Calculated properties

Crystal, Space group, Case, Theory, Remark, Result
orthorhombic CaPtSn, "Pnma, #62", "structure optimized with r2SCAN, axes chosen so that c > a > b", r2SCAN + SOC, -, "ρ₀λ product along a (constant mean free path approximation) 32.7 ×10⁻¹⁶ Ω m²; ρ₀λ product along b (constant mean free path approximation) 16.0 ×10⁻¹⁶ Ω m²; c-axis ρ₀λ figure of merit in the constant-mean-free-path approximation 20.7 ×10⁻¹⁶ Ω m²; ρλ (constant λ, from direction-averaged σ) 21.2 ×10⁻¹⁶ Ω m²"
HfV2H4, I41/a, r2SCAN structure, DFT (PBEsol), -, "ρ₀λ product along a (constant mean free path approximation) 12.5 ×10⁻¹⁶ Ω m²; c-axis ρ₀λ figure of merit in the constant-mean-free-path approximation 17.3 ×10⁻¹⁶ Ω m²; ρλ (constant λ, from direction-averaged σ) 13.8 ×10⁻¹⁶ Ω m²"
C15 LaIr2, -, after r2SCAN structural relaxation, LAK, -, ρ₀λ figure of merit in the constant-mean-free-path approximation 32.5 ×10⁻¹⁶ Ω m²
orthorhombic LaTe3 (lanthanum tritelluride), "Cmcm, #63", "r²SCAN geometry, a < c < b setting", LAK, "without dispersion, so weakly bound layers or chains may lie too far apart", "ρ₀λ product along a (constant mean free path approximation) 14.9 ×10⁻¹⁶ Ω m²; ρ₀λ product along b (constant mean free path approximation) 3660 ×10⁻¹⁶ Ω m²; c-axis ρ₀λ figure of merit in the constant-mean-free-path approximation 14.9 ×10⁻¹⁶ Ω m²; ρλ (constant λ, from direction-averaged σ) 22.3 ×10⁻¹⁶ Ω m²"
LiPt7, Fm-3m, r2SCAN structure, r2SCAN meta-GGA, -, ρ₀λ figure of merit in the constant-mean-free-path approximation 5.40 ×10⁻¹⁶ Ω m²
LiPd2Sn, Fm-3m, -, LAK, not checked against measurements; the lattice has imaginary phonons at 295 K in one or more functionals, ρ₀λ figure of merit in the constant-mean-free-path approximation 8.27 ×10⁻¹⁶ Ω m²
Cs2In3, I4/mmm, r2SCAN structure, DFT (PBEsol), "its Fermi surface is small, so slight doping could change this greatly; it has a gap, or nearly one, in some functional, so may be no metal", "ρ₀λ product along a (constant mean free path approximation) 164 ×10⁻¹⁶ Ω m²; c-axis ρ₀λ figure of merit in the constant-mean-free-path approximation 720 ×10⁻¹⁶ Ω m²; ρλ (constant λ, from direction-averaged σ) 221 ×10⁻¹⁶ Ω m²"
orthorhombic dinickel germanide, -, "structure optimized with r2SCAN, axes chosen so that c > a > b", HSE06 hybrid DFT, -, "ρ₀λ product along a (constant mean free path approximation) 11.3 ×10⁻¹⁶ Ω m²; ρ₀λ product along b (constant mean free path approximation) 12.4 ×10⁻¹⁶ Ω m²; c-axis ρ₀λ figure of merit in the constant-mean-free-path approximation 13.9 ×10⁻¹⁶ Ω m²; ρλ (constant λ, from direction-averaged σ) 12.5 ×10⁻¹⁶ Ω m²"
Lu5NiPb3, P63/mcm, r2SCAN structure, DFT (PBEsol), -, "ρ₀λ product along a (constant mean free path approximation) 28.5 ×10⁻¹⁶ Ω m²; c-axis ρ₀λ figure of merit in the constant-mean-free-path approximation 15.4 ×10⁻¹⁶ Ω m²; ρλ (constant λ, from direction-averaged σ) 22.2 ×10⁻¹⁶ Ω m²"
cubic Mg4Rh7As6, "Im-3m, #229", after r2SCAN structural relaxation, r2SCAN meta-GGA, -, ρ₀λ figure of merit in the constant-mean-free-path approximation 28.1 ×10⁻¹⁶ Ω m²
Mg2Ni3Si, R-3m, -, RPBE, not checked against measurements, ρ₀λ product along a (constant mean free path approximation) 29.9 ×10⁻¹⁶ Ω m²; c-axis ρ₀λ figure of merit in the constant-mean-free-path approximation 9.32 ×10⁻¹⁶ Ω m²; direction-averaged ρ₀λ product (constant mean free path approximation) 17.2 ×10⁻¹⁶ Ω m²
orthorhombic LuSi (lutetium monosilicide), "Cmcm, #63", -, r2SCAN meta-GGA, not checked against measurements, ρ₀λ product along a (constant mean free path approximation) 46.6 ×10⁻¹⁶ Ω m²; ρ₀λ product along b (constant mean free path approximation) 31.3 ×10⁻¹⁶ Ω m²; c-axis ρ₀λ figure of merit in the constant-mean-free-path approximation 7.46 ×10⁻¹⁶ Ω m²; direction-averaged ρ₀λ product (constant mean free path approximation) 16.0 ×10⁻¹⁶ Ω m²
lacunar spinel GaTa4Se8, -, after r2SCAN structural relaxation, LAK, -, ρ₀λ figure of merit in the constant-mean-free-path approximation 47.5 ×10⁻¹⁶ Ω m²
orthorhombic HfRuSi, "Ima2, #46", "after r2SCAN structural relaxation, unit cell with c < a < b", r2SCAN + SOC, -, "ρ₀λ product along a (constant mean free path approximation) 14.4 ×10⁻¹⁶ Ω m²; ρ₀λ product along b (constant mean free path approximation) 78.0 ×10⁻¹⁶ Ω m²; c-axis ρ₀λ figure of merit in the constant-mean-free-path approximation 61.5 ×10⁻¹⁶ Ω m²; ρλ (constant λ, from direction-averaged σ) 30.4 ×10⁻¹⁶ Ω m²"
tetragonal YAgSb2, "P4/nmm, #129", after r2SCAN structural relaxation, LAK, -, "ρ₀λ product along a (constant mean free path approximation) 18.0 ×10⁻¹⁶ Ω m²; c-axis ρ₀λ figure of merit in the constant-mean-free-path approximation 79.9 ×10⁻¹⁶ Ω m²; ρλ (constant λ, from direction-averaged σ) 24.3 ×10⁻¹⁶ Ω m²"
Cu (copper), -, -, LAK, not checked against measurements, ρ₀λ figure of merit in the constant-mean-free-path approximation 6.59 ×10⁻¹⁶ Ω m²
rock salt lanthanum bismuthide, -, after r2SCAN structural relaxation, r2SCAN meta-GGA, "without dispersion, so weakly bound layers or chains may lie too far apart; its Fermi surface is small, so slight doping could change this greatly", ρ₀λ figure of merit in the constant-mean-free-path approximation 276 ×10⁻¹⁶ Ω m²
monoclinic Mo2As3, "C2/m, #12", "r2SCAN-relaxed structure, b < c < a", DFT (PBEsol), -, "ρλ (constant λ, from direction-averaged σ) 31.3 ×10⁻¹⁶ Ω m²"
NiAs-type lanthanum monoiodide, -, after r2SCAN structural relaxation, DFT (PBEsol), "the structure isn't fully relaxed; without dispersion, so weakly bound layers or chains may lie too far apart", "ρ₀λ product along a (constant mean free path approximation) 24.9 ×10⁻¹⁶ Ω m²; c-axis ρ₀λ figure of merit in the constant-mean-free-path approximation 64.4 ×10⁻¹⁶ Ω m²; ρλ (constant λ, from direction-averaged σ) 31.3 ×10⁻¹⁶ Ω m²"
A15 Nb3Te, -, after r2SCAN structural relaxation, r2SCAN + SOC, -, ρ₀λ figure of merit in the constant-mean-free-path approximation 13.0 ×10⁻¹⁶ Ω m²
tetragonal La2RhIn8, "P4/mmm, #123", after r2SCAN structural relaxation, r2SCAN + SOC, -, "ρ₀λ product along a (constant mean free path approximation) 14.9 ×10⁻¹⁶ Ω m²; c-axis ρ₀λ figure of merit in the constant-mean-free-path approximation 34.8 ×10⁻¹⁶ Ω m²; ρλ (constant λ, from direction-averaged σ) 18.4 ×10⁻¹⁶ Ω m²"
orthorhombic TiNiGe, "Pnma, #62", "structure optimized with r2SCAN, axes chosen so that c > a > b", r2SCAN + SOC, -, "ρ₀λ product along a (constant mean free path approximation) 191 ×10⁻¹⁶ Ω m²; ρ₀λ product along b (constant mean free path approximation) 83.0 ×10⁻¹⁶ Ω m²; c-axis ρ₀λ figure of merit in the constant-mean-free-path approximation 139 ×10⁻¹⁶ Ω m²; ρλ (constant λ, from direction-averaged σ) 123 ×10⁻¹⁶ Ω m²"
monoclinic Li9Al4, "C2/m, #12", "r2SCAN-relaxed structure, b < c < a", r2SCAN meta-GGA, -, "ρλ (constant λ, from direction-averaged σ) 21.2 ×10⁻¹⁶ Ω m²"
nickeline (nickel arsenide), -, after r2SCAN structural relaxation, LAK, the lattice has imaginary phonons at 295 K in one or more functionals, "ρ₀λ product along a (constant mean free path approximation) 9.43 ×10⁻¹⁶ Ω m²; c-axis ρ₀λ figure of merit in the constant-mean-free-path approximation 8.02 ×10⁻¹⁶ Ω m²; ρλ (constant λ, from direction-averaged σ) 8.91 ×10⁻¹⁶ Ω m²"
Hf9Ni11, I4/m, r2SCAN structure, DFT (PBEsol), -, "ρ₀λ product along a (constant mean free path approximation) 21.9 ×10⁻¹⁶ Ω m²; c-axis ρ₀λ figure of merit in the constant-mean-free-path approximation 22.9 ×10⁻¹⁶ Ω m²; ρλ (constant λ, from direction-averaged σ) 22.2 ×10⁻¹⁶ Ω m²"
Pd16S7, I-43m, r2SCAN structure, r2SCAN + SOC, -, ρ₀λ figure of merit in the constant-mean-free-path approximation 29.7 ×10⁻¹⁶ Ω m²
hcp calcium, "P63/mmc, #194", -, RPBE, not checked against measurements, ρ₀λ product along a (constant mean free path approximation) 21.1 ×10⁻¹⁶ Ω m²; c-axis ρ₀λ figure of merit in the constant-mean-free-path approximation 14.8 ×10⁻¹⁶ Ω m²; direction-averaged ρ₀λ product (constant mean free path approximation) 18.4 ×10⁻¹⁶ Ω m²
orthorhombic WCoB, "Pnma, #62", "structure optimized with r2SCAN, axes chosen so that c > a > b", r2SCAN + SOC, -, "ρ₀λ product along a (constant mean free path approximation) 54.2 ×10⁻¹⁶ Ω m²; ρ₀λ product along b (constant mean free path approximation) 28.3 ×10⁻¹⁶ Ω m²; c-axis ρ₀λ figure of merit in the constant-mean-free-path approximation 51.8 ×10⁻¹⁶ Ω m²; ρλ (constant λ, from direction-averaged σ) 41.0 ×10⁻¹⁶ Ω m²"
cubic YHg, "Pm-3m, #221", after r2SCAN structural relaxation, DFT (PBEsol), -, ρ₀λ figure of merit in the constant-mean-free-path approximation 12.3 ×10⁻¹⁶ Ω m²
orthorhombic Pd3Te2, "Cmcm, #63", "r²SCAN geometry, a < c < b setting", HSE06 hybrid DFT, -, "ρ₀λ product along a (constant mean free path approximation) 11.9 ×10⁻¹⁶ Ω m²; ρ₀λ product along b (constant mean free path approximation) 21.5 ×10⁻¹⁶ Ω m²; c-axis ρ₀λ figure of merit in the constant-mean-free-path approximation 10.3 ×10⁻¹⁶ Ω m²; ρλ (constant λ, from direction-averaged σ) 13.2 ×10⁻¹⁶ Ω m²"
kingstonite (Rh3S4), C2/m, "r2SCAN structure, axes c < a < b", LAK, -, "ρλ (constant λ, from direction-averaged σ) 67.3 ×10⁻¹⁶ Ω m²"
Sc2Pt3Si2, Pbam, "r2SCAN structure, axes c < a < b", LAK, -, "ρ₀λ product along a (constant mean free path approximation) 121 ×10⁻¹⁶ Ω m²; ρ₀λ product along b (constant mean free path approximation) 50.7 ×10⁻¹⁶ Ω m²; c-axis ρ₀λ figure of merit in the constant-mean-free-path approximation 36.1 ×10⁻¹⁶ Ω m²; ρλ (constant λ, from direction-averaged σ) 53.9 ×10⁻¹⁶ Ω m²"